{"formula": "pristine ruthenium (0001) substrate", "case": "surface Ru atom (bonded to 9 Ru, and to C of the adsorbate; level with the adsorbate-free surface's top heavy atom; one of 2 alike) beside intact adsorbed CoCp2, at a coverage of 0.99/nm²", "xc": "r2SCAN+rVV10", "remark": "may be in another magnetic state", "lower end of the Ru–Ru bond-length range [Å]": 2.58, "largest bond length d(Ru–Ru) [Å]": 2.75, "r(Ru_surf–C_ads) [Å]": 2.26}